DFT results

Task: estimate the HSE06 with spin-orbit coupling result for rocksalt-derived Mg2NbN3 in No. 12.
Answer: calculated band gap 1.76 eV

Q: What does r²SCAN+rVV10 give for Na3GeSe3 in P21/c?
A: The net moment is 0.00 μB per atom.

Task: estimate the DFT-PBE result for GdAu4In in No. 216.
Answer: density 13.99 g/cm³, energy above competing phases 81 meV/atom, cohesive energy 3.49 eV/atom and states at Fermi level 0.25 per eV per atom

Task: estimate the DFT-r2SCAN result for Cu2BeSiTe4 in P-42m.
Answer: density 5.58 g/cm³, cohesive energy 3.35 eV/atom and states at Fermi level 0.044 per eV per atom

Task: estimate the r²SCAN+rVV10 result for PbSe in No. 148.
Answer: energy of formation -0.55 eV per atom
In the lab, PbSe (Fm-3m) shows a formation enthalpy of -99.5 kJ/mol (298.15 K, recalculated from 473-573 K data, electrochemical cell).

Q: What does DFT-r2SCAN give for AgAlB4S8 in No. 5?
A: The density is 3.22 g/cm³ and the cohesive energy is 4.42 eV/atom.

Q: What does DFT-r2SCAN give for MnFeCo4P2 in No. 129?
A: The largest atomic moment is 3.49 μB, the magnetisation is 1.71 T, the size of the spin polarisation at Fermi level is 95 % and the lead of parallel spins over the best other order is 107 meV per magnetic atom.

Task: estimate the DFT-r2SCAN result for KMo2Se2 in No. 187.
Answer: net moment 0.00 μB per atom

Q: What does HSEsol give for Cs2LuO2F in No. 63?
A: The net moment is 0.00 μB per atom.

Task: estimate the DFT-r2SCAN result for Re2OsC in No. 164.
Answer: volume 12.2 Å³ per atom

Q: What does r²SCAN+rVV10 give for RbTl4F5 in No. 87?
A: The energy of formation is -2.06 eV per atom.

Q: What does r²SCAN+rVV10 give for LiCuNbBr7 in No. 12?
A: The net moment is 0.00 μB per atom.

Task: estimate the PBEsol+DMFT at 600 K with a fixed double counting, paramagnetic result for Mo2Fe3Si in P63/mmc (double counting: fixed, kelvin: 600).
Answer: paramagnet's gap by DMFT 0.0 eV, mass enhancement by DMFT 2.4, electronic heat capacity coefficient γ by DMFT, per formula unit 76.2 mJ/(mol K²), paramagnet's largest lasting local moment along one axis by DMFT 1.1 μB and largest instantaneous local moment along one axis by DMFT 2.02 μB

Task: estimate the DFT-r2SCAN result for Sc2Te4O11 in No. 15.
Answer: energy of formation -1.89 eV per atom

Q: What does DFT-HSE06 give for NaBeP in No. 62?
A: The calculated band gap is 2.22 eV.

Task: estimate the DFT-r2SCAN result for Na8Sr3MgNi4F24 in No. 1 (element: Na).
Answer: mean binding energy of the Na 5.01 eV per atom, mean voltage for removing all the Na 5.01 V, swelling with the Na, against the emptied crystal 14.5 %, energy above rivals with all the Na removed 70 meV per atom and specific energy as a cathode for Na 924 Wh/kg